compound & case & functional & remark & result \\
\hline
4H-SiC & V$_\text{C}$-Si$_\text{C}$, C(k) and C(k) sites, total magnetization 0 μ_B (q = +2) and 1 μ_B (q = +1) & DFT-r2SCAN & such barriers missed their lab check, and real ones can be far lower & Marcus barrier for conduction-band electron capture by the +2 charge state 0.95 eV; classical hole capture barrier at charge +1 from the configuration coordinate diagram 0.08 eV; Marcus barrier for hole capture in charge state +1 0.05 eV \\
α-quartz SiO$_{2}$ & V$_\text{Si}$-P$_\text{Si}$, total magnetic moment 0 μB for q = -1 and 1 μB for q = -2 & HISS & a lower electronic state was found; one charge is never the lowest (negative U); other motions may carry the capture; one vibration describes it poorly; from an extrapolated curve; such barriers missed their lab check, and real ones can be far lower & Marcus barrier for hole capture in charge state -2 0.11 eV \\